First-principles data

Task: estimate the HSE06 result for a Si vacancy near the interface of pseudomorphic Ge on Si(001) (2.1 Å into the Si from interface 1, Si coordination 4) (remark: one site in one model; one charge is only metastable; the defect moves or rebonds away from this site; a nearby site is lower; this method missed its lab check).
Answer: mass-weighted displacement ΔQ between the charge states (-1/-2) 9.1 amu^½ Å

Q: What does HSE06 give for an O vacancy near the interface of SiO2 on the polar faces of 4H-SiC (model 3) (2.3 Å into the amorphous SiO2 from interface 2, the C face, (000-1), of 4H-SiC against SiO2, at a site bonded to 2 Si) (remark: one site in one model; one charge is only metastable; this method missed its lab check; includes rebonding)?
A: The mass-weighted displacement ΔQ between the charge states (+2/0) is 9.2 amu^½ Å.

Q: What does DD-r²SCAN give for a missing oxygen atom complexed with hydrogen at an interstitial site in monoclinic hafnia (O site type: 3 × Hf at mean 2.08 Å, spin polarization 0 μB at q = +1 and 1 μB at q = 0) (remark: one charge is never the lowest (negative U))?
A: The mass-weighted displacement ΔQ between the charge states (+1/0) is 2.43 amu^½ Å and the largest displacement of an atom between the charge states (+1/0) is 0.14 Å.

Task: estimate the HISS result for magnesium-site scandium in magnesia (MgO) (total spin moment of 0 μB in the +1 charge state and 1 μB in the 0 charge state).
Answer: mass-weighted displacement ΔQ between the charge states (+1/0) 1.16 amu^½ Å and largest displacement of an atom between the charge states (+1/0) 0.12 Å

Task: estimate the DD-r²SCAN result for yttrium-site copper in cubic yttria in Ia-3, No. 206 (Y site type: 6 × O at mean 2.28 Å, spin polarization 1 μB at q = -1 and 0 μB at q = -2) (remark: it has rearranged away from the named sites).
Answer: mass-weighted displacement ΔQ between the charge states (-1/-2) 4.85 amu^½ Å and largest displacement of an atom between the charge states (-1/-2) 0.50 Å

Q: What does DD-r²SCAN give for a missing germanium atom in α-quartz germania (total spin moment of 1 μB in the -3 charge state and 0 μB in the -4 charge state) (remark: one charge is never the lowest (negative U); an unsure charge correction)?
A: The mass-weighted displacement ΔQ between the charge states (-3/-4) is 10.27 amu^½ Å and the largest displacement of an atom between the charge states (-3/-4) is 0.80 Å.

Q: What does HSE06 give for interstitial O near the interface of amorphous SiO2 on amorphous InGaZnO4 (3.7 Å into the amorphous InGaZnO4 from interface 1, bonded to 1 O at charge +2, bonded to 2 Ga + 1 In at charge -2) (remark: one site in one model; a metastable level; includes a wider rearrangement of the stack; the defect moves or rebonds away from this site; its depth differs with its charge; this method missed its lab check; includes rebonding)?
A: The mass-weighted displacement ΔQ between the charge states (+1/0) is 27.8 amu^½ Å.

Q: What does HISS give for nitrogen-site oxygen complexed with hydrogen at an interstitial site in β-silicon nitride in P6<sub>3</sub>/m, No. 176 (N site with 3 Si ligands, mean bond length 1.74 Å, net spin moment 0 μB when the charge is -2 and 1 μB when it is -3, metastable geometry at charge -2) (remark: it has rearranged away from the named sites; one charge is never the lowest (negative U); the pair isn't bound at some charges)?
A: The mass-weighted displacement ΔQ between the charge states (-2/-3) is 2.45 amu^½ Å and the largest displacement of an atom between the charge states (-2/-3) is 0.25 Å.

Task: estimate the r2SCAN result for oxygen-site phosphorus in zinc(II) oxide (ZnO) (total spin moment of 1 μB in the +4 charge state and 0 μB in the +3 charge state) (remark: it has rearranged away from the named sites; one charge is never the lowest (negative U); the same atoms are lower as another defect; an unsure charge correction; one charge would lose its carrier to a band).
Answer: mass-weighted displacement ΔQ between the charge states (+4/+3) 9.96 amu^½ Å and largest displacement of an atom between the charge states (+4/+3) 1.05 Å

Task: estimate the HSE06 result for a substitutional carbon impurity complexed with nitrogen at an interstitial site in silicon (Si) (total spin moment of 1 μB in the 0 charge state and 0 μB in the -1 charge state).
Answer: mass-weighted displacement ΔQ between the charge states (0/-1) 1.26 amu^½ Å and largest displacement of an atom between the charge states (0/-1) 0.18 Å

Task: estimate the HISS result for a silicon-on-hafnium antisite in hafnium orthosilicate (HfSiO<sub>4</sub>) in I4<sub>1</sub>/amd, No. 141 (total spin moment of 2 μB in the +2 charge state and 1 μB in the +1 charge state) (remark: the same atoms are lower as another defect).
Answer: mass-weighted displacement ΔQ between the charge states (+2/+1) 2.83 amu^½ Å and largest displacement of an atom between the charge states (+2/+1) 0.15 Å

Task: estimate the HISS result for silicon-site arsenic complexed with silicon-site zirconium in alpha-quartz silicon dioxide (total spin moment of 0 μB in the +1 charge state and 1 μB in the 0 charge state) (remark: one charge is never the lowest (negative U)).
Answer: mass-weighted displacement ΔQ between the charge states (+1/0) 7.78 amu^½ Å and largest displacement of an atom between the charge states (+1/0) 0.76 Å

Task: estimate the HSE06 result for Cd on Ga's site next to Mg on Ga's site in wurtzite GaN in P63mc (net spin 1 μB at charge -1 and 0 μB at charge -2) (remark: the pair isn't bound at some charges).
Answer: mass-weighted displacement ΔQ between the charge states (-1/-2) 1.57 amu^½ Å and largest displacement of an atom between the charge states (-1/-2) 0.10 Å

Task: estimate the HSE06 result for near-interfacial O_i defect in an a-Al<sub>2</sub>O<sub>3</sub>/a-SiO<sub>2</sub> stack (4.7 Å from interface 1 in a-Al<sub>2</sub>O<sub>3</sub>, coordinated by 2 Al and 1 O in the +1 charge state and by 3 Al in the -2 charge state) (remark: one site in one model; includes a wider rearrangement of the stack; the defect moves or rebonds away from this site; not converged with the cell's size; its depth differs with its charge; this method missed its lab check; includes rebonding).
Answer: mass-weighted displacement ΔQ between the charge states (0/-2) 12.0 amu^½ Å

Task: estimate the HSE06 result for gallium-site gold in beta-gallium(III) oxide (Ga site type: 6 × O at mean 2.00 Å, spin polarization 1 μB at q = -1 and 0 μB at q = -2) (remark: it has rearranged away from the named sites).
Answer: mass-weighted displacement ΔQ between the charge states (-1/-2) 14.52 amu^½ Å and largest displacement of an atom between the charge states (-1/-2) 0.99 Å

Q: What does r2SCAN give for lanthanum-site germanium in A-lanthana (total spin moment of 1 μB in the 0 charge state and 0 μB in the -1 charge state, with a metastable structure in the 0 charge state) (remark: one charge is never the lowest (negative U))?
A: The mass-weighted displacement ΔQ between the charge states (0/-1) is 2.76 amu^½ Å and the largest displacement of an atom between the charge states (0/-1) is 0.29 Å.

Task: estimate the HISS result for aluminum-site tungsten in aluminum nitride (AlN) (total spin moment of 4 μB in the -1 charge state and 5 μB in the -2 charge state).
Answer: mass-weighted displacement ΔQ between the charge states (-1/-2) 4.69 amu^½ Å and largest displacement of an atom between the charge states (-1/-2) 0.31 Å

Task: estimate the r2SCAN result for oxygen-site nitrogen complexed with gallium-site silicon in IGZO (InGaZnO<sub>4</sub>) in P2/m, No. 10 (cation-ordered structure, O site coordinated by 2 Ga + 2 Zn (mean distance 2.03 Å), total magnetic moment 1 μB for q = +3 and 0 μB for q = +2) (remark: the pair isn't bound at some charges; one charge would lose its carrier to a band).
Answer: mass-weighted displacement ΔQ between the charge states (+3/+2) 3.81 amu^½ Å and largest displacement of an atom between the charge states (+3/+2) 0.36 Å

Task: estimate the HSE06 result for titanium-site copper in tetragonal STO (total spin moment of 1 μB in the 0 charge state and 2 μB in the -1 charge state, with a metastable structure in the 0 charge state) (remark: may be a broken-symmetry spin state; depends on the cell's size; may include a distortion of the host itself).
Answer: mass-weighted displacement ΔQ between the charge states (0/-1) 2.64 amu^½ Å and largest displacement of an atom between the charge states (0/-1) 0.17 Å

Q: What does HISS give for As on O's site in alpha-Al2O3 in R-3c (net spin 0 μB at charge +1 and 1 μB at charge 0)?
A: The mass-weighted displacement ΔQ between the charge states (+1/0) is 6.81 amu^½ Å and the largest displacement of an atom between the charge states (+1/0) is 0.68 Å.

Q: What does HSE06 give for oxygen vacancy near the a-Y<sub>2</sub>O<sub>3</sub>/a-SiO<sub>2</sub> interface (4.3 Å from interface 1 in a-SiO<sub>2</sub>, coordinated by 2 Si) (remark: one site in one model; a metastable level; not converged with the cell's size; this method missed its lab check; includes rebonding)?
A: The mass-weighted displacement ΔQ between the charge states (+2/+1) is 7.5 amu^½ Å.

Task: estimate the HSE06 result for Zn substituting for Al near the a-Al<sub>2</sub>O<sub>3</sub>/a-InGaZnO<sub>4</sub> interface (4.9 Å from interface 2 in a-Al<sub>2</sub>O<sub>3</sub>, coordinated by 5 O) (remark: one site in one model; involves a charge at which the stack's own anions bond to each other; this method missed its lab check; includes rebonding).
Answer: mass-weighted displacement ΔQ between the charge states (+1/0) 5.5 amu^½ Å

Q: What does HSE06 give for silicon-site aluminum complexed with a missing silicon atom in 4H-silicon carbide (first defect on the hexagonal (h) and second on the cubic (k) Si site, net magnetic moment 3 μB when the charge is -2 and 2 μB when it is -3) (remark: the spin is unsure; the pair isn't bound at some charges)?
A: The mass-weighted displacement ΔQ between the charge states (-2/-3) is 0.78 amu^½ Å and the largest displacement of an atom between the charge states (-2/-3) is 0.06 Å.

Task: estimate the r2SCAN result for a vacancy of F in CaF2 in Fm-3m (net spin 0 μB at charge +1 and 1 μB at charge 0).
Answer: mass-weighted displacement ΔQ between the charge states (+1/0) 3.54 amu^½ Å and largest displacement of an atom between the charge states (+1/0) 0.23 Å